Simulation summary

TM run on SnCdS2 [No. 164] finished: E_f = -0.49 eV atom⁻¹